DFT results

Q: What does r²SCAN give for an O atom (bonded to 2 In, 1 Ga and 1 Zn; 3.41 Å from the defect) at interstitial H (charge +1; as a hydroxyl; nearest metals Ga at 2.4 Å, Zn at 2.5 Å, In at 2.9 Å, Zn at 2.9 Å and Zn at 3.0 Å) in a-InGaZnO4 (low density, 5.24 g/cc) (remark: not checked against measurements; a learned potential made the glass; includes a lasting rearrangement of the glass; without the cell's charged background, about 0.2 eV higher per unit of positive charge; with the core hole its sign may differ)?
A: The initial-state O 1s binding-energy shift (relative to its element's mean in the defect-free film) is 0.84 eV and the initial-state O 1s binding-energy shift (relative to the same atom without the defect) is 0.23 eV.

Q: What does r²SCAN give for an O atom (bonded to 4 In; 3.23 Å from the defect) at an O vacancy holding one H (charge -1; as H on metal; the missing O was bonded to 3 In and 1 Ga; nearest metals Ga at 1.7 Å, In at 2.4 Å, In at 2.6 Å, In at 2.9 Å and In at 3.4 Å) in amorphous phase of In-Ga-Zn-O with 3:1:1 cation stoichiometry (remark: not checked against measurements; a learned potential made the glass; it may ionize in a larger cell; metals trap two of the electrons, and in HSE06 such forms are almost never as stable as charge +1; includes a lasting rearrangement of the glass; without the cell's charged background, about 0.2 eV higher per unit of positive charge; with the core hole its sign may differ)?
A: The initial-state O 1s binding-energy shift (relative to its element's mean in the defect-free film) is -0.45 eV and the initial-state O 1s binding-energy shift (relative to the same atom without the defect) is -0.43 eV.